First-principles data

According to r²SCAN, the recoil ejection of N from the surface of pristine (100) facet of TiN (kick 50° from the outward normal at a random open azimuth to the N atom, which has 5 N-Ti bonds to the surface and is outermost, 0.71 nm² cell at 0 K) has a mean length of its N-Ti bonds to the surface (before the kick) of 2.13 Å, a q_Bader of the kicked N (before the kick) of -1.74 e and an average Bader charge on the bonded Ti neighbours prior to recoil of 1.76 e.